Within r2SCAN+rVV10, AuSb2F12 (space group P-1, no. 2) is found to have an average frequency weighted by the Au partial VDOS of 104 1/cm, an average frequency weighted by the Sb partial VDOS of 238 1/cm and an average frequency weighted by the F partial VDOS of 321 1/cm.
GaVF6 (space group R-3, no. 148) was studied in r2SCAN+U, where its average frequency weighted by the Ga partial VDOS equals 257 1/cm, its average frequency weighted by the V partial VDOS equals 328 1/cm and its average frequency weighted by the F partial VDOS equals 317 1/cm.
Cs2TlFeF6 (space group Fm-3m, no. 225) was studied in r2SCAN+U, where its average frequency weighted by the Cs partial VDOS equals 54 1/cm, its average frequency weighted by the Tl partial VDOS equals 60 1/cm, its average frequency weighted by the Fe partial VDOS equals 279 1/cm and its average frequency weighted by the F partial VDOS equals 221 1/cm.
Within DFT (r2SCAN), LiHoW2O8 (space group P2/c) is found to have an average frequency weighted by the Li partial VDOS of 288 1/cm, an average frequency weighted by the Ho partial VDOS of 125 1/cm, an average frequency weighted by the W partial VDOS of 197 1/cm and an average frequency weighted by the O partial VDOS of 473 1/cm.
Nb2S9 (space group P-1) was studied in r2SCAN+rVV10, where its average frequency weighted by the Nb partial VDOS equals 238 1/cm and its average frequency weighted by the S partial VDOS equals 264 1/cm.
Within r2SCAN+rVV10, BaSrCa2Te4 (space group P2/m) is found to have an average frequency weighted by the Ba partial VDOS of 90 1/cm, an average frequency weighted by the Sr partial VDOS of 102 1/cm, an average frequency weighted by the Ca partial VDOS of 152 1/cm and an average frequency weighted by the Te partial VDOS of 89 1/cm.
Within DFT (r2SCAN), ZnGeAs2 (space group P-4m2) is found to have a mean vibrational frequency of 175 1/cm, an equivalent Debye temperature for the first phonon frequency moment of 337 K, a maximum phonon gap of 0 1/cm, a zero-point vibrational energy of 32.6 meV atom⁻¹ and a cV(298 K) of 0.323 kJ/(kg K). In experiments on ZnGeAs2 (I-42d), the Debye temperature is 263 K (from elastic constants).
gold(I) fluoride (space group P21/m, no. 11) was studied in r2SCAN+rVV10, where its average frequency weighted by the Au partial VDOS equals 126 1/cm and its average frequency weighted by the F partial VDOS equals 285 1/cm.